Simulation summary

1. SrPdP in P2$_1$3, no. 198: HSE06 hybrid DFT near-Fermi-level density of states (DOS, window half-width ≈ 0.4 eV) 0.304 states/eV per atom
2. tetragonal Cs2RuCl2Br4 in I4/mmm, no. 139: GGA-PBEsol unit-cell parameter a 7.287 Å, c lattice constant 10.63 Å
3. Al$_7$P$_2$As$_5$ in I$\bar{4}$m2, no. 119, Zn atom occupying an Al lattice site (site 2 of 4), 1 in 14: optB88-vdW (remark: doubtful: it includes the strain energy of another functional's geometry) substitution energy E$_{sub}$ 1.51 eV
4. ordered Mg$_{0.2}$Cd$_{0.2}$Zn$_{0.6}$Te(100) surface in Imm2, no. 44, 4.4 Å film: HSE06 hybrid DFT E$_{vac}$ − E$_{CBM}$ 2.91 eV
5. Al$_2$SSe$_2$(100) surface in Imm2, no. 44, 11.4 Å film: r2SCAN meta-GGA E$_{vac}$ − E$_{CBM}$ 3.68 eV
6. MgCu$_2$SiSe$_3$Te(010) surface in Cm, no. 8, 4.1 Å film: r²SCAN+SOC surface energy σ 0.44 J m⁻²
7. Zr$_2$TiPd$_3$GeSi$_2$ in Imm2, no. 44: r2SCAN meta-GGA lowest photon energy hν with α ≥ 10 μm⁻¹ 1.652 eV, reflectance at 589 nm 53.34 %, RI at 589 nm 5.400, extinction coefficient k at 589 nm 2.309, RI at 193 nm 1.817, extinction coefficient k at 193 nm 2.640
8. Ta$_3$V$_2$N$_5$ in P$\bar{6}$m2, no. 187, neutral missing N atom (site 3 of 3), 40-atom cell, from the pure elements: PET-OMat-S (machine-learned potential) formation energy E$_f$ 3.92 eV